First-principles data

Calculations on an O atom (bonded to 4 In; 2.48 Å from the defect) at an O vacancy (charge +2; the missing O was bonded to 4 In; nearest metals In at 2.2 Å, In at 2.4 Å, In at 2.7 Å, In at 2.7 Å and In at 3.3 Å) in a-In-Ga-O (cation ratio In:Ga = 3:1) with r2SCAN (remark: such values missed their lab check; a learned potential made the glass; includes a lasting rearrangement of the glass) yield a quadrupole coupling C_Q of ¹⁷O of 1.57 MHz and a field-gradient asymmetry η of 0.65.
With r2SCAN, we obtain for the complex formed by a Zr dopant on a Si site and a S dopant on an O site in α-quartz silica in P3221 (total magnetization (μB): 1 for q = -1, 0 for q = -2) (remark: it has rearranged away from the named sites; one vibration describes it poorly; from an extrapolated curve; such barriers missed their lab check, and real ones can be far lower) a Marcus capture barrier (electron capture at charge -1) of 0.38 eV and a Marcus capture barrier (hole capture at charge -2) of 2.00 eV.
With r2SCAN, we obtain for an In atom (neighbours O at 2.08, 2.09 and 2.16 Å; H at 1.73 Å; nearest metal In at 3.35 Å; 1.73 Å from the defect) at an O vacancy holding one H (charge +1; as H on metal; the missing O was bonded to 4 In; nearest metals In at 2.0 Å, In at 2.5 Å, In at 2.6 Å, In at 3.4 Å and In at 4.2 Å) in amorphous indium gallium zinc oxide with an atomic ratio of In:Ga:Zn = 10:1:1 (remark: not checked against measurements; a learned potential made the glass; without the cell's charged background, about 0.2 eV higher per unit of positive charge; with the core hole its sign may differ) an initial-state In 1s binding-energy shift (relative to its element's mean in the defect-free film) of 0.54 eV and an initial-state In 1s binding-energy shift (relative to the same atom without the defect) of -0.21 eV.
With HSE06 on r2SCAN geometries, we obtain for an O atom (bonded to 2 Ga and 1 Zn; 3.26 Å from the defect) at interstitial H (charge +1; as a hydroxyl; nearest metals Ga at 2.4 Å, Ga at 2.4 Å, Ga at 2.8 Å, Ga at 3.0 Å and Ga at 3.1 Å) in a-Ga-Zn-O (cation ratio Ga:Zn = 5:1) (remark: such values missed their lab check; a learned potential made the glass) a quadrupole coupling C_Q of ¹⁷O of 4.66 MHz.
Calculations on a free-standing (0001) film of 2 cation layers cut from wurtzite (P63mc) AlN (2×2 cell, with 3 × (F⁻ added on the positive face and H⁺ added on the negative face) per 33 Å² cell) with LDA on r2SCAN+rVV10 geometries (remark: not checked against measurements; sensitive to the arrangement of H) yield a vacuum level at the polarization's positive face minus that at its negative face of 3.12 eV.
With PBEsol, we obtain for the band of the C-H stretch of CH3 bonded to N (the highest in wavenumber of 3 such; one mode per cell) at the reacting site after the step SiMe3(NMe2) → SiMe3* + NMe2* on bare hexagonal La2O3(0001) (1.2 nm² cell) (remark: not checked against measurements; the product may have lower forms) an infrared intensity (per cell, field normal to the surface) of 19 km/mol.
With HSE06 on r2SCAN geometries, we obtain for an O atom (bonded to 1 In and 2 Ga; 3.42 Å from the defect) at an O vacancy (charge 0; the missing O was bonded to 1 In, 2 Ga and 1 Zn; nearest metals Ga at 1.5 Å, Zn at 1.7 Å, Ga at 2.3 Å, In at 2.3 Å and Ga at 3.5 Å) in amorphous indium gallium zinc oxide with an atomic ratio of In:Ga:Zn = 1:4:1 (remark: such values missed their lab check; a learned potential made the glass) a quadrupole coupling C_Q of ¹⁷O of 5.37 MHz.
With HSE06 ΔSCF on r2SCAN+rVV10 geometries, we obtain for an F atom (bonded to Si; accepting an H bond from O) of intact adsorbed SiF2 on amorphous HfO2 with 6.7 OH per nm² (coverage 0.84 per nm²) (remark: its lab check passed, but had no case like this; one small patch, and a learned potential made the glass) a core-level F 1s binding energy (from the vacuum level of the adsorbate-free surface, calibrated to one measured line) of 690.28 eV.
With HSE06, we obtain for W on C's site in C in Fd-3m (net spin 1 μB at charge +1 and 2 μB at charge 0) a transition level above valence band (+1/0) of 1.26 eV and a transition level below conduction band (+1/0) of 4.04 eV.
With RPBE//rev-vdW-DF2, we obtain for cleavage of Si2H6* to 2 SiH3* on Co/Si-terminated CoSi(100) at 3.4 CO nm⁻² precoverage (1.17 nm² surface supercell) (remark: it may split as it lands) an activation barrier from the adsorbed reactant of 0.62 eV.
With r2SCAN on r2SCAN+rVV10 geometries, we obtain for a Ti atom (bonded to 4 Cl, and to Co of the surface) of intact adsorbed TiCl4 on bare Co(0001) (coverage 1.19 per nm²) a Bader charge of Ti (ground state) of 1.64 e, a Bader charge of Ti (with the core hole, counting its charge) of 1.28 e, a local spin moment of Ti (ground state) of -0.67 μB, a local spin moment of Ti (with the core hole) of -2.19 μB and an adsorbate's gain of Bader electrons with the core hole (which overstates the charge transfer) of 1.27.
With r2SCAN+rVV10, we obtain for FE PbZr0.5Ti0.5O3 (tetragonal, P4mm, (001) orientation) between the Rh-terminated faces of two RhAl(001) electrodes shorted together (17 cation planes thick, ending in PbO, ordered alloy, CsCl-type RhAl strained to fit the film, abrupt single-domain model, at the interface that the polarization points away from) (remark: not checked against measurements; the electrode is strained by up to 5.2%) a distance from the film's outermost cations to the electrode's first plane of 2.57 Å, a buckling of the electrode's first plane of 0.15 Å, a Bader charge of the nearer half of the electrode of 1.79 e/nm², a mean Bader charge of the film's outermost O of -1.11 e and a greatest height of the film's O beyond its outermost cations of 0.59 Å.
Calculations on an In atom (bonded to 6 O at 2.15 to 2.30 Å) in amorphous indium gallium zinc oxide with an atomic ratio of In:Ga:Zn = 1:2:1 (defect-free quenched configuration #6) with LAK on r2SCAN geometries (remark: such values missed their lab check, which had only other elements; a learned potential made the glass) yield a quadrupole coupling C_Q of ¹¹⁵In of 196 MHz.
With HSE06 on r2SCAN+rVV10 geometries, we obtain for La-doped tetragonal (P42/nmc) ZrO2 with La on 6.25% of cation sites and compensating vacancies on 1.56% of O sites (coherent with the (111) plane of the polar phase at -3% biaxial strain, in its own most stable orientation, one SQS supercell (Zr30La2O63)) (remark: the same calculation in r2SCAN+rVV10 missed its lab check; the tetragonal cell is distorted, and is tetragonal only on average) an energy relative to the polar Pca21 film of -65.2 meV per formula unit.
Calculations on the aqueous cleavage of the Si-O bond of Si(OH)2-O in the ring Si(OH)2O(SiH2O) (a cluster model of strained SiO2) by H3PO4 with H3O⁺ (3 further explicit waters, etchant at 1 mol/L, its parts already together, associative path) with ωB97M-V/SMD//B3LYP-D4 (remark: this method missed its lab check) yield an electronic energy of the reactant complex relative to the separated reactants of -48.3 kJ/mol, an electronic energy of the first transition state relative to the separated reactants (Si-O forms) of -44.0 kJ/mol, an electronic energy of the intermediate relative to the separated reactants (adduct) of -74.0 kJ/mol, an electronic energy of the second transition state relative to the separated reactants (Si-O breaks and H transfer) of -51.2 kJ/mol and an electronic energy of the product complex relative to the separated reactants of -139.4 kJ/mol.
Calculations on a ferroelectric Pca2_1 Hf0.5Zr0.5O2(001) film sandwiched between Ru(0001) electrodes under short-circuit conditions (8 cation planes thick, ordered alloy, hcp Ru strained to fit the film, abrupt single-domain model, polarization counted from cubic fluorite, polarized from bottom to top, with one O moved from the film's outermost layer into the electrode at the bottom interface, one per 79 Å², neutral cell, planes counted from the interface that the polarization points away from) with r2SCAN+rVV10 (remark: not checked against measurements; the electrode is strained by up to 5.9%) yield a defect-induced band shift relative to the Fermi level in cation plane 1 of -0.08 eV, a defect-induced band shift relative to the Fermi level in cation plane 2 of -0.11 eV, a defect-induced band shift relative to the Fermi level in cation plane 3 of -0.11 eV, a defect-induced band shift relative to the Fermi level in cation plane 4 of -0.08 eV, a defect-induced band shift relative to the Fermi level in cation plane 5 of -0.05 eV and a defect-induced band shift relative to the Fermi level in cation plane 6 of -0.02 eV.
With harmonic transition-state theory on r2SCAN+rVV10//rev-vdW-DF2, we obtain for the reaction Ni(Me-amd)* → Ni(CH3NC(CH3)NCH2)* + H* on Al-terminated Ni2Al3(10-11) (Me-amd: N,N'-dimethylacetamidinate) (remark: the same calculation in rev-vdW-DF2 missed its lab check on barriers; the barrier may be too low, as DFT didn't follow the whole path) a log10 of the forward rate constant in s⁻¹ (200 °C) of 7.9, a log10 of the forward rate constant in s⁻¹ (300 °C) of 8.8, a log10 of the forward rate constant in s⁻¹ (400 °C) of 9.4 and a log10 of the backward rate constant in s⁻¹ (300 °C, per site at unit coverages) of 5.8.
Calculations on an O atom (bonded to 1 In and 2 Ga at 1.89 to 2.17 Å) in a-In-Ga-O (cation ratio In:Ga = 1:1) (defect-free quenched configuration #8) with LAK on r2SCAN geometries (remark: such values missed their lab check; a learned potential made the glass; the sign means little, as η is near 1) yield a quadrupole coupling C_Q of ¹⁷O of -4.16 MHz.
With HSE06, we obtain for interstitial In near the interface of amorphous Al2O3 on amorphous InGa3Zn2O8 (1.7 Å into the amorphous InGa3Zn2O8 from interface 1, bonded to 5 O at charge +3, bonded to 3 O + 1 Zn at charge +1) (remark: one site in one model; a metastable level; the glass itself may hold the carrier; includes a wider rearrangement of the stack; not converged with the cell's size; this method missed its lab check; includes rebonding) a vertical level above valence band of amorphous InGa3Zn2O8 (charge +2 to +1) of 3.29 eV, a relaxation energy after the vertical transition (charge +2 to +1) of 1.08 eV, a vertical level above valence band of amorphous InGa3Zn2O8 (charge +1 to +2) of 1.11 eV, a relaxation energy after the vertical transition (charge +1 to +2) of 1.10 eV and a mass-weighted displacement ΔQ between the charge states (+2/+1) of 6.0 amu^½ Å.
Calculations on the complex formed by a N dopant on an O site and a F dopant on an O site in C-type scandium oxide (energetically preferred configuration in each charge state) with HSE06 (remark: the supercell may bias an open shell's anisotropy; not checked against measurements) yield a slope of the formation energy with tensile biaxial strain in the (001) plane (charge +1, Fermi level at the valence band top, minimum over orientations) of -64 meV/%, a slope of the formation energy with tensile biaxial strain in the (001) plane (charge +1, Fermi level at the valence band top, maximum over orientations) of -22 meV/%, a slope of the formation energy with tensile strain under uniaxial stress along [110] (charge +1, Fermi level at the valence band top, minimum over orientations) of -36 meV/% and a slope of the formation energy with tensile strain under uniaxial stress along [110] (charge +1, Fermi level at the valence band top, maximum over orientations) of -3 meV/%.
With RPBE on r2SCAN geometries, we obtain for the recoil ejection of N from the surface of GaN(0001) surface with F at three-quarter coverage with respect to the top Ga layer (N atom 2.34 Å below the topmost atom, with 4 N-Ga bonds to the surface, recoil along the outward surface normal, 1.05 nm² cell, 0 K) (remark: not checked against measurements) a frozen-atom removal energy (to take neutral N far away with every atom frozen) of 7.98 eV.
With r2SCAN with semicore states, we obtain for a Zn atom (bonded to 4 O at 1.86 to 2.09 Å) in a-In-Zn-O (cation ratio In:Zn = 2:1) (defect-free quenched configuration #6) (remark: such values missed their lab check; a learned potential made the glass) a quadrupole coupling C_Q of ⁶⁷Zn of 26.3 MHz.
With r2SCAN molecular dynamics, we obtain for one impact of a neutral 25 eV Ar atom on Cl-saturated (2×1) dimer surface of Si(100), one Cl per dimer atom, after 6.8 nm⁻² of Cl→F exchange (normal incidence, b = 1.31 Å and 0.63 Å to Si atoms at 2.5 Å and 3.8 Å below the top respectively, Ts = 0 K, depth counted from the highest atom of the host, positive below) (remark: one trajectory, not a mean) a kinetic energy of the projectile (at 1.2 fs) of 25.01 eV, a kinetic energy of the projectile (at 7.1 fs) of 24.93 eV, a kinetic energy of the projectile (at 13 fs) of 24.51 eV, a kinetic energy of the projectile (at 19 fs) of 23.68 eV, a kinetic energy of the projectile (at 25 fs) of 23.28 eV and a kinetic energy of the projectile (at 31.2 fs) of 23.21 eV.
With ωB97M-V/SMD//B3LYP-D4, we obtain for the first intermediate in the aqueous cleavage of the Ge-O bond of Ge(OH)3-OSiH3 (a cluster model of SiGe's oxide) by acid hydrolysis with H3O⁺ (1 further explicit water, etchant at 1 mol/L, associative path; at this point: adduct) a Ge-O Wiberg bond order (bond to the leaving group) of 0.59, an intrinsic atomic orbital charge on the central Ge of 1.75 e and an intrinsic atomic orbital charge on the leaving O of -0.95 e.
Calculations on Ni_Ga at the P core of the 30° Shockley partial dislocation in gallium phosphide (GaP) in F-43m (Burgers vector 1/6⟨112⟩, line along ⟨110⟩, glide plane (111), core structure: glide set, with its core atoms paired along the line, one defect per 15.4 Å of line) with r2SCAN yield a distance from Ni to its nearest atom (at the core, charge -1) of 2.22 Å, a Löwdin charge of Ni (at the core, charge -1) of 0.60 e, a distance of its best site from the core's centre (charge -1) of 1.8 Å and an excess Voronoi volume of its best site in the clean core (charge -1) of 9.5 %.
With rev-vdW-DF2 with HSE06 band edges, we obtain for Rh on Al's site in YAG (Y3Al5O12) in Ia-3d (on the 16a site with 6 O neighbours at a mean 1.92 Å, with the pure elements as reservoirs) (remark: not checked against measurements) a formation energy with Fermi level in mid gap of 6.47 eV and a most stable charge with Fermi level in mid gap of 0.00 e.
Calculations on a Mg dopant on an Al site in rhombohedral lanthanum aluminate in R-3c (total magnetization (μB): 3 for q = +2, 2 for q = +1) with DD-r2SCAN (remark: such values missed their lab check) yield an effective phonon energy (charge +2, along the +2/+1 configuration coordinate) of 29 meV, a relaxation energy (charge +1, from the geometry of charge +2) of 1.42 eV, a Huang Rhys factor (charge +1, from the geometry of charge +2) of 36, an effective phonon energy (charge +1, along the +2/+1 configuration coordinate) of 35 meV and an emission width at 0 K (electron capture at charge +2) of 0.63 eV.
Calculations on the reaction Co(CH3C(O)CHC(CH2)O)(acac)2* → Co(acac)2* + CH3C(O)CHC(CH2)O* on Al/Co-terminated CoAl(110) (acac: acetylacetonate) with r2SCAN+rVV10//rev-vdW-DF2 (remark: this method puts whole depositions too far uphill; close to its periodic image, so may depend on the cell's size; the energy of spin polarization is rev-vdW-DF2's; the program warned about an electronic state; the slab's lower magnetic state isn't used) yield a reaction energy (each species adsorbed separately) of -1.12 eV.
With r2SCAN, we obtain for Ag3 Sn1 in Pmmn (D0a, b < c < a, uniaxial tension along [100], other stresses relaxed) a transverse strain (perpendicular to the load and to [010], at 1% tensile strain) of -0.4 %, a transverse strain (perpendicular to the load and to [010], at 2.5% tensile strain) of -1.0 %, a transverse strain (perpendicular to the load and to [010], at 5% tensile strain) of -2.3 %, a transverse strain (perpendicular to the load and to [010], at 7.5% tensile strain) of -3.8 %, a transverse strain (perpendicular to the load and to [010], at 8.8% tensile strain) of -4.3 % and a transverse strain (perpendicular to the load and to [010], at 9.3% tensile strain) of -4.6 %.
Calculations on the reaction Si-H + H2S → Si-SH + H2 of one molecule with one Si-H bond in H12Si108 model of a-Si:H with 10% H (a single Si–H bond, 1.5 Å, chosen for a low product, whose attacked Si has 1 H and 3 Si nearest neighbours and whose leaving H has 1 Si) with rev-vdW-DF2 on r2SCAN+rVV10 geometries (remark: barely checked against measurements; a learned potential made the glass; other bonds change too; probably about 0.2 eV too low, to judge by coupled cluster on molecules; includes the molecule's move from another atom, where it may react more easily) yield an activation barrier (from the molecule's lowest state beside the bond) of 1.71 eV.
With r2SCAN-D4/SMD//B3LYP-D4, we obtain for aqueous-phase Sn–O bond breaking by the HF2⁻ anion in tin silicate modeled by the SnF3-OSi(OH)3 cluster (extra explicit waters: 3, etchant: 1 M, path: new group binds to the metal first) (remark: this method missed its lab check; includes the metal's uptake of water; the metal may hold too few waters; forms with a further bridge, which can be much lower, were left out) a Gibbs energy of the third intermediate relative to the separated reactants (with the bond whole and a new group other than water on the metal, 25 °C) of -176.1 kJ/mol, a Gibbs energy of the fourth transition state relative to the separated reactants (Sn-O breaks, 25 °C) of -122.0 kJ/mol and a Gibbs energy of the product complex relative to the separated reactants (25 °C) of -182.1 kJ/mol.
With HSE06 on r2SCAN geometries, we obtain for hexagonal SiC (4H, P6₃mc) with 1.3×10²¹ Tl atoms/cm³ occupying 2.78% of the C positions (periodic neutral impurity centers of 3m symmetry, hexagonal site with a first shell of 4 Si, pristine r2SCAN lattice vectors, non-SOC calculation) (remark: not checked against measurements; another form is close in energy, and other methods may prefer it) a band velocity relative to the undoped band's (corrected for the array's band folding, valence band, at the level that one hole per dopant would reach) of 0.91, a spectral weight kept by the unfolded band (valence band, at the level that one hole per dopant would reach) of 77 %, a share of the band on Tl (valence band, at the level that one hole per dopant would reach) of 0.4 % and a share of the band on the replaced atom before doping (valence band, at the level that one hole per dopant would reach) of 2.1 %.